| compound | space group | theory | theoretical widest DOS gap near the Fermi level E_F [eV] | theoretical E_gap (HOMO-LUMO) [eV] | largest on-site spin moment [μ_B] |
|---|---|---|---|---|---|
| CaMn2SnO6 | R3 | HISS | 2.723 | 2.723 | 4.367 |